{"compound": "gas-phase dissociation CuCp(py)⁺ → CuCp + pyridine⁺", "system": "py: pyridine", "method": "ωB97M-V//ωB97X-D3(BJ)", "remark": "not checked against measurements; the double hybrid and the other functionals disagree", "energy of dissociation at 0 K [eV]": 4.14}
{"compound": "gas-phase dissociation BHMeCl⁺ → BHCl + CH3⁺", "method": "ωB97M-V//ωB97X-D3(BJ)", "remark": "not checked against measurements", "energy of dissociation at 0 K [eV]": 3.68}
{"compound": "gas-phase dissociation GaMe(CF3)⁻ → Ga(CF3) + CH3⁻", "method": "ωB97M-V//ωB97X-D3(BJ)", "remark": "not checked against measurements", "energy of dissociation at 0 K [eV]": 3.13}
{"compound": "gas-phase dissociation YCl2(OMe)⁺ → YCl(OMe)⁺ + Cl", "method": "ωB97M-V//ωB97X-D3(BJ)", "remark": "not checked against measurements", "energy of dissociation at 0 K [eV]": 1.54}
{"compound": "the gas-phase dissociation SeHI⁻ → SeI + H⁻", "method": "ωB97M-V//ωB97X-D3(BJ)", "remark": "not checked against measurements", "energy of dissociation at 0 K [eV]": 4.09}
{"compound": "gas-phase dissociation MgMe2⁺ → MgMe⁺ + CH3", "method": "ωB97M-V//ωB97X-D3(BJ)", "remark": "not checked against measurements", "energy of dissociation at 0 K [eV]": 0.99}
{"compound": "the gas-phase dissociation Ge(OH)⁺ → Ge⁺ + OH", "method": "ωB97M-V//ωB97X-D3(BJ)", "remark": "not checked against measurements", "energy of dissociation at 0 K [eV]": 5.09}
{"compound": "the gas-phase dissociation HfCp(OH)2⁺ → HfCp(OH) + OH⁺", "method": "ωB97M-V//ωB97X-D3(BJ)", "remark": "not checked against measurements; spin-contaminated", "energy of dissociation at 0 K [eV]": 12.61}
{"compound": "HfF2(NH2)⁺ → HfF(NH2)⁺ + F (gas phase)", "method": "ωB97M-V//ωB97X-D3(BJ)", "remark": "not checked against measurements", "energy of dissociation at 0 K [eV]": 6.50}
{"compound": "the gas-phase dissociation CF3CH2I⁺ → CF3CH2 + I⁺", "system": "parent molecule: 1,1,1-trifluoro-2-iodoethane", "method": "ωB97M-V//ωB97X-D3(BJ)", "remark": "not checked against measurements", "energy of dissociation at 0 K [eV]": 2.84}
{"compound": "H⁻ formation from gas-phase WH2F4⁻ by neutral loss of WHF4", "method": "ωB97M-V//ωB97X-D3(BJ)", "remark": "not checked against measurements", "energy of dissociation at 0 K [eV]": 3.90}
{"compound": "the gas-phase dissociation MoEtCl3⁻ → MoEtCl2 + Cl⁻", "method": "ωB97M-V//ωB97X-D3(BJ)", "remark": "not checked against measurements", "energy of dissociation at 0 K [eV]": 2.52}
{"compound": "the gas-phase dissociation HfEt(NMe2)2⁻ → HfEt(NMe2)⁻ + NMe2", "method": "ωB97M-V//ωB97X-D3(BJ)", "remark": "not checked against measurements; more diffuse functions might bind the anion more", "energy of dissociation at 0 K [eV]": 3.83}
{"compound": "the gas-phase dissociation VO(OiPr)3⁺ → V(OiPr)3 + O⁺", "method": "ωB97M-V//ωB97X-D3(BJ)", "remark": "not checked against measurements", "energy of dissociation at 0 K [eV]": 10.57}
{"compound": "the gas-phase dissociation SnMe3(NH2)⁻ → SnMe2(NH2)⁻ + CH3", "method": "ωB97M-V//ωB97X-D3(BJ)", "remark": "not checked against measurements; the ion is at best metastable", "energy of dissociation at 0 K [eV]": 0.64}
{"compound": "the gas-phase dissociation OsO3F2⁺ → OsO2F2 + O⁺", "method": "ωB97M-V//ωB97X-D3(BJ)", "remark": "not checked against measurements; far from the other functionals; the double hybrid and the other functionals disagree", "energy of dissociation at 0 K [eV]": 4.62}
{"compound": "gas-phase dissociation Sn(OH)(OiPr)⁻ → Sn(OH) + OiPr⁻", "method": "ωB97M-V//ωB97X-D3(BJ)", "remark": "not checked against measurements", "energy of dissociation at 0 K [eV]": 2.46}
{"compound": "gas-phase reaction HfF(NH2)⁻ → HfF⁻ + NH2", "method": "ωB97M-V//ωB97X-D3(BJ)", "remark": "not checked against measurements", "energy of dissociation at 0 K [eV]": 4.74}
{"compound": "breakup of the free negative ion CoClBr2⁻ into CoBr2⁻ and Cl fragments", "method": "ωB97M-V//ωB97X-D3(BJ)", "remark": "not checked against measurements", "energy of dissociation at 0 K [eV]": 3.63}
{"compound": "gas-phase dissociation Rh(hfac)(C2H4)2⁻ → Rh(hfac)(C2H4)⁻ + C2H4", "system": "hfac: hexafluoroacetylacetonato", "method": "ωB97M-V//ωB97X-D3(BJ)", "remark": "not checked against measurements", "energy of dissociation at 0 K [eV]": 1.38}
{"compound": "the gas-phase dissociation GeMe3(vinyl)⁺ → GeMe2(vinyl)⁺ + CH3", "method": "ωB97M-V//ωB97X-D3(BJ)", "remark": "not checked against measurements", "energy of dissociation at 0 K [eV]": 0.63}
{"compound": "gas-phase dissociation AlCl2(OtBu)⁺ → AlCl2 + OtBu⁺ (rearranged)", "method": "ωB97M-V//ωB97X-D3(BJ)", "remark": "not checked against measurements", "energy of dissociation at 0 K [eV]": 1.17}
{"compound": "gas-phase dissociation SnH2(NMe2)2⁻ → SnH2(NMe2)⁻ + NMe2", "method": "ωB97M-V//ωB97X-D3(BJ)", "remark": "not checked against measurements; the ion is at best metastable", "energy of dissociation at 0 K [eV]": 0.55}
{"compound": "gas-phase dissociation BMe2Et⁺ → BMe2⁺ + C2H5", "method": "ωB97M-V//ωB97X-D3(BJ)", "remark": "not checked against measurements", "energy of dissociation at 0 K [eV]": 0.87}